First-principles data

PBEsol+D3 run on BGaIn2P2Sb2 (Pmm2) (remark: doubtful: it includes the strain energy of another functional's geometry) finished: energy of mixing from In2GaBSb4 and In2GaBP4 in the Pmm2 structure = 73.57 meV/atom
DFT-HSE06 run on BGaIn2PSb3 (Pmm2) finished: energy of mixing from In2GaBSb4 and In2GaBP4 in the Pmm2 structure = 9.143 meV/atom